Calculated properties

A Si vacancy next to B at the Ge position in zinc-blende SiGe (chemically ordered alloy, defect charge -1, point group C_3v) was studied in r²SCAN (remark: the ground state's spin is unsure; another spin is lower in r2SCAN), where its mean B–Si distance over 3 neighbors of the defect B atom in a 64-site cell with one k-point equals 2.037 Å and its total magnetic moment (spin contribution) equals 2 Bohr magnetons.